First-principles data

At the vdW-DF-C09 level, the Zr_Hf (q = 0) defect in cubic Hf3ZrN in Pm-3m (35-site supercell) shows a near-Fermi-level density of states (DOS, window half-width ≈ 0.4 eV) of 0.826 states/eV per atom.

According to DFT-PBEsol, Hf3Zr2MnGaSb2 in Amm2 has a near-Fermi-level density of states (DOS, window half-width ≈ 0.4 eV) of 0.606 states/eV per atom, a spin polarisation near the Fermi level of 15.66 %, a G_Hill of 44.81 GPa, a Young's modulus (Voigt–Reuss–Hill average) of 118.4 GPa, a largest normal-mode wavenumber at the simulation cell's Brillouin-zone center of 275.2 cm^-1 and a highest spin moment of any atom of 3.645 μB.

According to r²SCAN+SOC, the V_Mo (q = 0) defect (site 1 of 4) in tetragonal TaMo3 in P4/mmm (32-site supercell) has a near-Fermi-level density of states (DOS, window half-width ≈ 0.4 eV) of 0.596 states/eV per atom.

According to DFT-HSE06, a neutral C vacancy (next to 6 Nb) in VNbCSn in P-3m1 (32-atom cell) has a near-Fermi-level density of states (DOS, window half-width ≈ 0.4 eV) of 0.432 states/eV per atom.

At the SCAN+rVV10 level, the H_i (q = 0) defect in hexagonal SrPdP in P-6m2 (24-site supercell) (remark: doubtful) shows a near-Fermi-level density of states (DOS, window half-width ≈ 0.4 eV) of 0.354 states/eV per atom.

At the DFT-r2SCAN level, the Ag_Sc (q = 0) defect (next to 4 Ag, 3 Al, 1 In and 6 Sc) in rhombohedral Sc4Ag2InAl in R-3m (32-site supercell) shows a near-Fermi-level density of states (DOS, window half-width ≈ 0.4 eV) of 0.709 states/eV per atom.

At the DFT-HSE06 level, the C_i (q = 0) defect in cubic Ir7Zn in Fm-3m (32-site supercell) (remark: doubtful) shows a near-Fermi-level density of states (DOS, window half-width ≈ 0.4 eV) of 0.515 states/eV per atom.

At the TPSS level, the C_i (q = 0) defect in rhombohedral Hf2RuAl3 in R-3m (24-site supercell) shows a near-Fermi-level density of states (DOS, window half-width ≈ 0.4 eV) of 0.665 states/eV per atom.

At the r²SCAN+SOC level, the V_P (q = 0) defect (next to 2 Mo, 1 P and 2 W) in monoclinic W2Mo2P5As3 in Cm (36-site supercell) shows a near-Fermi-level density of states (DOS, window half-width ≈ 0.4 eV) of 0.334 states/eV per atom.

According to DFT-r2SCAN, the Sb_i (q = 0) defect in cubic CoZnSb in F-43m (24-site supercell) has a near-Fermi-level density of states (DOS, window half-width ≈ 0.4 eV) of 0.553 states/eV per atom.

At the TASK level, cubic MgCo in Fd-3m shows a near-Fermi-level density of states (DOS, window half-width ≈ 0.4 eV) of 0.747 states/eV per atom, a spin polarisation near the Fermi level of -58.47 % and a highest spin moment of any atom of 1.870 μB.

According to optB88-vdW, monoclinic Sr2Cu2BiSb in C2/m has a near-Fermi-level density of states (DOS, window half-width ≈ 0.4 eV) of 0.248 states/eV per atom.